Simulation summary

- monoclinic BaSr3Ag4P2As2 (Cm, monoclinic): DFT-HSE06 (remark: doubtful: it includes the strain energy of another functional's geometry) energy relative to the composition-weighted average of Sr2Ag2PAs and Ba2Ag2PAs in their P-6m2 forms 4.120 meV per atom
- CaCuO2 (P4/mmm), +0.75% uniaxial strain along [110]: DFT (LDA) density of states N(E) averaged over approximately E_F ± 0.2 eV 0.173 states/eV per atom, average v_F 6.724 10⁵ m/s, strain-induced change in total energy 0.587 meV per atom, σ_uniaxial (tensile > 0) 2.500 GPa
- hexagonal Ti2RhPtAl2 (P-6m2, hexagonal): DFT-r2SCAN bulk modulus B 171 GPa
- NbTiC2 (P4/mmm): DFT-PBEsol electrical resistivity at 300 K 15.6 micro-ohm cm
- tetragonal ZrCo3Al2 (P4/mmm, tetragonal): SevenNet-0 (machine-learned potential) formation energy per atom -0.47 eV atom⁻¹
- AlIn3Se4 (Pm-3m): DFT-r2SCAN crystal density 5.905 g/cm³, mean nearest-neighbour (NN) spacing 2.891 Å, lattice parameter a 5.782 Å, mean separation ⟨d⟩ between indium and its 6 closest neighbors 2.891 Å, mean separation ⟨d⟩ between aluminum and its 6 closest neighbors 2.891 Å
- cubic Ba2InPO6 (Fm-3m, cubic): DFT (LDA) mean atomic volume 11.9 A^3/atom
- rhombohedral IrRh (R-3m, rhombohedral): TM density of states N(E) averaged over approximately E_F ± 0.2 eV 1.138 states/eV per atom, average v_F 6.089 10⁵ m/s, direction-averaged ω_p 9.706 eV, ab-plane unscreened plasma frequency 9.810 eV, ħω_p,c 9.494 eV, (ρλ)_avg over directions 3.669 10⁻¹⁶ Ω m²